According to LC-ωPBE-D3(BJ)/SMD//B3LYP-D4, water-induced Sc–O bond scission in aqueous Sc(OH)₂(H₂O)-OSc(OH)₂(H₂O) (a molecular model of Sc₂O₃) (hydrolyzed in pure water, 3 more waters included explicitly) (remark: this method missed its lab check; the metal has fewer neighbors than in many solids, so may react far more easily than its film; the metal may hold too few waters; ωB97M-V's barriers on metals are below measured ones; forms with a further bridge, which can be much lower, were left out) has a largest free energy barrier at 25 °C measured from the reactants or any preceding minimum of 41.0 kJ/mol and a per-bond log10 TST rate (rate in s⁻¹) in water alone at T = 25 °C of 5.6.